Compound; Space group; System; Functional; Remark; Result
Ba2Zn2SbAsF2; P4mm; at 300 K; DFT (r2SCAN); These force constants put the top of the spectrum at 286 cm⁻¹, where frozen waves give 309, so the fit is doubtful; "frequency below which heat is carried in 100 nm grains (50%) 53 cm-1; frequency below which heat is carried in 100 nm grains (90%) 117 cm-1"
Li3GaN2; Ia-3; -; DFT (r2SCAN); -; energy of formation -0.66 eV/atom
CdI2-type zirconium(IV) telluride; -; at 300 K; r2SCAN+rVV10; -; "median free path (heat carriers) 44 nm; median speed (heat carriers) 1.8 km/s; median lifetime (heat carriers) 19 ps"
perovskite GdVO₃; -; -; r2SCAN+U; -; "highest phonon frequency 670 cm-1; mean phonon frequency 343 cm-1; Debye temperature of the mean phonon frequency 659 K; widest phonon gap 46 cm-1; zero point energy 63.8 meV/atom; isochoric specific heat at 298 K 0.380 J/(g K)"